{"formula": "elementary step Pt(cyclo[C(CH2)CHCHCHCH])(CH3)3(ads) → Pt(CH3)3(ads) + cyclo[C(CH2)CHCHCHCH](ads) on the Pt(111) surface", "xc": "rev-vdW-DF2", "remark": "this method puts whole depositions too far uphill; an adsorbate's ring lies on the surface, and has nearly left its metal", "reaction energy E_rxn, non-interacting separate adsorbates [eV]": -1.23}